Simulation summary

## Nb<sub>5</sub>N<sub>6</sub> (space group P6<sub>3</sub>/mcm, no. 193)
rSCAN results
average DOS within approximately ±0.4 eV of the Fermi level: 0.284 states/eV per atom

## Mo3ReS8 (space group P-6m2), -4.5% uniaxial strain parallel to [1-100]
PBE+D3(BJ) results
average DOS within approximately ±0.4 eV of the Fermi level: 0.234 states/eV per atom
elastic strain energy: 22.17 meV per atom
σ (uniaxial, tension positive): -9.648 GPa

## Ga<sub>5</sub>SbAs<sub>6</sub> (space group Pmm2, no. 25), same cell size and shape as Ga<sub>5</sub>AlAs<sub>6</sub>
revPBE+D3 results
average DOS within approximately ±0.4 eV of the Fermi level: 0.220 states/eV per atom

## VNb2TaO8 (space group P2/m)
BLYP results
average DOS within approximately ±0.4 eV of the Fermi level: 0.450 states/eV per atom
near-E<sub>F</sub> spin polarization: 33.61 %
maximum local spin moment: 1.740 μ_B